{"formula": "ordered FeHf0.5Ti0.5O3", "sg": "R3, #146", "case": "at 1.5 GPa", "xc": "LDA", "max. atomic spin moment m_s [μB]": 0.000}
{"formula": "Ti", "sg": "P6/mmm", "case": "at 6 GPa", "xc": "PBE", "product of resistivity and electron mean free path along the c direction [10⁻¹⁶ Ω m²]": 14.09}